Simulation summary

[r2SCAN+rVV10] CsGaCl4 [Pnma], (001) surface, ending in Cl over Cl and CsCl2: outer atoms move out from slab middle (Cl) = 0.08 Å
[HSE06] As1 S2 Sb2(20-1) surface [C2/m], Sb termination above SbAsS, from the bulk band edges: electron affinity = 3.82 eV
[r2SCAN] Se1 Si1 Th1(101) surface [I4/mmm], a half layer of Si termination above Se: tensile surface stress averaged over directions = 1.5 N/m
[r2SCAN with HSE06 band edges] Li2CaGeO4 (lithium calcium germanate) [I-42m], V_{Ca} defect: emission width at 300 K (electron capture at charge -1) = 0.72 eV
[r2SCAN with HSE06 band edges] Be2 N3 P1 [Cmc2_1], Be_{i} defect: zero phonon line (hole capture at charge 0) = 3.78 eV, relaxation energy (hole capture at charge 0) = 2.22 eV, emission peak if radiative (hole capture at charge 0) = 1.57 eV, emission width at 300 K (hole capture at charge 0) = 0.96 eV
[r2SCAN+rVV10 with HSE06 band edges] Bi2 O1 S2 [P4/nmm], O_{i} defect, in the growth that favours it most: formation energy with Fermi level in mid gap = 1.56 eV
[r2SCAN] Zr0.75Cr0.25N [Fm-3m], randomly substituted solid solution: formation energy = -1.59 eV/atom
[r2SCAN with HSE06 band edges] F7 K1 Sc2 [Cmmm], K_{i} defect (remark: further charges may be stable): transition level above valence band (+1/0) = 6.82 eV, transition level below conduction band (+1/0) = 1.52 eV
[HSE06] CaHfS3 (calcium hafnium sulfide) [Pnma], F_{S} defect, site 4c at 0.47 0.25 0.62: transition level above valence band (+1/0) = 2.34 eV, transition level below conduction band (+1/0) = 0.00 eV
[r2SCAN with HSE06 band edges] Al2 Ba3 F12 [Pnnm], S_{F} defect, site 4g at 0.04 0.86 0 (remark: further charges may be stable): zero phonon line (hole capture at charge -1) = 4.95 eV, relaxation energy (hole capture at charge -1) = 1.29 eV, mean phonon energy (hole capture at charge -1) = 34 meV, lower bound on the Huang Rhys factor (hole capture at charge -1) = 37.7, classical barrier to nonradiative capture (hole capture at charge -1) = 2.59 eV, emission peak if radiative (hole capture at charge -1) = 3.66 eV
[r2SCAN+rVV10 with HSE06 band edges] monoclinic GeP [C2/m], O on P's site, site 4i at 0.34 0 0.32, in the growth that favours it most (remark: further charges may be stable): formation energy with Fermi level at valence band top (charge +1) = 1.94 eV, formation energy with Fermi level at valence band top (charge 0) = 2.24 eV, formation energy with Fermi level at valence band top (charge -1) = 2.50 eV
[DD-RSH-CAM] CuGa3As2Te2 [P-4m2], Te on As's site: transition level above valence band (+1/0) = 1.15 eV, transition level below conduction band (+1/0) = 0.00 eV